Calculated properties

Compound & Symmetry & experimental value & Theory & Result \\
\hline
BiTeI & P3m1, No. 156 & electronic permittivity 19 (in the basal plane) & HSE06 & ion-clamped dielectric constant 10.2; refractive index n 3.20; birefringence 0.776; reflectance R (hν < E$_g$) 0.274; α$_e$ 20.8 Å³ per formula unit \\
AlY$_3$O$_6$ & R$\bar{3}$, No. 148 & - & HSE06 & ion-clamped dielectric constant 3.51; refractive index n 1.87; birefringence 0.016; reflectance R (hν < E$_g$) 0.092; α$_e$ 14.2 Å³ per formula unit \\
GaBF$_4$ & I$\bar{4}$2m, No. 121 & - & HSE06 & ion-clamped dielectric constant 2.21; refractive index n 1.49; birefringence 0.023; reflectance R (hν < E$_g$) 0.038; α$_e$ 6.32 Å³ per formula unit \\
PuK$_2$Cl$_6$ & P$\bar{1}$, No. 2 & - & r2SCAN+rVV10 and HSE06 & ion-clamped dielectric constant 2.80; ionic permittivity 3.41; refractive index n 1.67; birefringence 0.031; reflectance R (hν < E$_g$) 0.063; α$_e$ 23.5 Å³ per formula unit \\
Y2Be2GeO7 & P-421m & - & HSE06 & ion-clamped dielectric constant 3.40; refractive index n 1.84; birefringence 0.036; reflectance R (hν < E$_g$) 0.088; α$_e$ 13.9 Å³ per formula unit \\
YCuSnS3 & Ama2 & - & r2SCAN & ion-clamped dielectric constant 8.07; ionic permittivity 11.8; refractive index n 2.84; birefringence 0.099; reflectance R (hν < E$_g$) 0.230; α$_e$ 22.2 Å³ per formula unit \\
Ag2HfF7 & C2/c & - & HSE06 & ion-clamped dielectric constant 5.41; refractive index n 2.33; birefringence 1.553; reflectance R (hν < E$_g$) 0.159; α$_e$ 16.9 Å³ per formula unit \\
WY$_2$O$_6$ & P2$_1$2$_1$2$_1$, No. 19 & - & r2SCAN & ion-clamped dielectric constant 4.28; ionic permittivity 19.3; refractive index n 2.07; birefringence 0.002; reflectance R (hν < E$_g$) 0.121; α$_e$ 14.6 Å³ per formula unit \\
InYSe$_2$ & R$\bar{3}$m, No. 166 & - & HSE06 & ion-clamped dielectric constant 8.15; refractive index n 2.85; birefringence 0.221; reflectance R (hν < E$_g$) 0.231; α$_e$ 18.8 Å³ per formula unit \\
scheelite-type ZnCaF$_4$ & - & refractive index 1.455 (at 589 nm, least principal value) & r2SCAN & ion-clamped dielectric constant 2.27; ionic permittivity 10.0; refractive index n 1.51; birefringence 0.009; reflectance R (hν < E$_g$) 0.041; α$_e$ 5.40 Å³ per formula unit \\
CsDyZnSe3 & Cmcm & - & r2SCAN and r2SCAN+rVV10 & ion-clamped dielectric constant 5.08; ionic permittivity 5.40; refractive index n 2.25; birefringence 0.310; reflectance R (hν < E$_g$) 0.148; α$_e$ 24.3 Å³ per formula unit \\
LiCl & P63mc & LiCl (Fm-3m): electronic permittivity 2.78; LiCl (NaCl type, Fm-3m): refractive index 1.662 (at 589 nm, 291 K) & HSE06 & ion-clamped dielectric constant 2.37; refractive index n 1.54; birefringence 0.008; reflectance R (hν < E$_g$) 0.045; α$_e$ 3.06 Å³ per formula unit \\